The Ti self-interstitial in Al2Ti (#65) (with the a axis shorter than b) was studied in r2SCAN + transition-state theory with r2SCAN vibrations (remark: this method missed its lab check on diffusion in compounds; a lower path may exist; uses lower magnetic states in which it wasn't relaxed), where its log10 of the defect diffusion coefficient along the b axis in cm²/s at 300 °C equals -20.6.
The Lu self-interstitial in Al3Lu (#221) was studied in PBEsol + transition-state theory with r2SCAN vibrations (remark: the same calculation in r2SCAN missed its lab check on diffusion in compounds; its lowest form is Lu on Al's site plus Al interstitial; a lower path may exist), where its lg D of the migrating defect, D in cm² s⁻¹, 300 °C equals -8.3.
V_CuV_Al in CuAl2 (#140) was studied in RPBE + transition-state theory with r2SCAN vibrations (remark: the same calculation in r2SCAN missed its lab check on diffusion in compounds), where its log10 D_d ∥ c (defect diffusivity in cm²/s, T = 300 °C) equals -5.9.
V_RhV_Si in Rh2Si (#62) was studied in PBEsol + transition-state theory with r2SCAN vibrations (remark: the same calculation in r2SCAN missed its lab check on diffusion in compounds; a lower path may exist), where its base-10 logarithm of the a-axis defect diffusivity in cm²/s at 300 °C equals -12.6.
V_Ta on the Si/Ta-terminated (110) surface of CuAl2-type Ta2Si (ideal cut, lowest-energy termination) was studied in RPBE + transition-state theory with r2SCAN vibrations (remark: the same calculation in r2SCAN missed its lab check on pure metals' adatoms; a lower path may exist; this ideal face wouldn't be stable in equilibrium), where its log10 of the in-plane defect diffusivity perpendicular to [001] in cm²/s at 300 °C equals -41.7.
Within RPBE + transition-state theory with r2SCAN vibrations, the Al adatom on Al/Lu-terminated C15 Al2Lu(110) (ideal cut, lowest-energy termination) (remark: the same calculation in r2SCAN missed its lab check on pure metals' adatoms; a lower path may exist; this ideal face wouldn't be stable in equilibrium) is found to have a log10 of the in-plane defect diffusivity perpendicular to [-110] in cm²/s at 300 °C of -16.7.
The Al self-interstitial in Os2Al3 (#139) was studied in PBEsol + transition-state theory with r2SCAN vibrations (remark: the same calculation in r2SCAN missed its lab check on diffusion in compounds; a lower path may exist; uses lower magnetic states in which it wasn't relaxed), where its log10 D_d ∥ c (defect diffusivity in cm²/s, T = 300 °C) equals -19.0.
Within r2SCAN + transition-state theory with r2SCAN vibrations, the Li adatom on Al/Li-terminated L12 Al3Li(111) (top atoms shifted to the lowest form found in the cut's own cell) (remark: this method missed its lab check on pure metals' adatoms; this form of the face wouldn't be stable in equilibrium) is found to have a log10[D_d (cm²/s)] along [10-1] at T = 300 °C of -4.5.